Formula, Case, Theory, Remark, Result
"hcp Ru(10-10) with 7.6 C atoms per nm², deposited at random and annealed", "mean of 2 samples, cut with its top layer 0.78 Å above the next, 92 Å² surface cell", r2SCAN meta-GGA, -, mean Ru-C bond length between added atoms and substrate 2.00 Å
clean TiN(100) slab, "C atom (bonded to 2 H, C and Ru; one of 2 alike) of intact adsorbed tricarbonyl(2,3-dimethylbutadiene)ruthenium, adsorbate coverage of 0.86 per nm²", PBEsol ΔSCF on r2SCAN+rVV10 geometries, "not checked against measurements; the hole is probably overscreened in this small cell; a charge-transfer final state, so the main line may lie higher", "core-level C 1s binding-energy shift (relative to C bonded to 2 H, C and Ru in gaseous Ru(dmbd)(CO)3, after adding the adsorbate-free surface's work function) -2.62 eV"